Q: What does r2SCANh give for trigonal Fe1 Li1 Se2 in P3m1?
A: The formation energy from the elements is -0.8 eV/atom.

Task: estimate the r2SCAN+rVV10 result for triclinic Mo1 S4 Sb1 in P-1 (spin polarisation off).
Answer: formation energy from the elements -0.6 eV/atom

Q: What does r2SCAN+rVV10 give for monoclinic Hf1 O6 Sn2 in P2_1/c?
A: The formation energy from the elements is -2.6 eV/atom.

Q: What does r2SCAN+rVV10 give for tetragonal Hf2 In1 S10 Sc3 in I4_1/amd?
A: The formation energy from the elements is -1.8 eV/atom.